Calculated properties

| formula | symmetry | case | theory | electronic density of states near the Fermi level (within about 0.2 eV) [states/eV per atom] | average Fermi velocity [10⁵ m/s] | strain energy [meV atom⁻¹] | direction-averaged in-plane stress σ_ip (positive for tension) [GPa] |
|---|---|---|---|---|---|---|---|
| rock-salt SiC | Fm-3m | +2% biaxial strain in the (001) plane | GGA-PBEsol | 0.153 | 5.086 | 8.434 | 8.425 |